MgTe, (11-20) film, thickness ≈ 9 Å
functional: HSE06
calculated smallest valence-to-conduction band gap at the same k-point: 3.515 eV

fluorite CaF₂, neutral calcium vacancy defect, in the calcium-rich limit, using a cell of 24 atoms
functional: MACE-MPA-0 (machine-learned potential)
energy of formation: 13.57 eV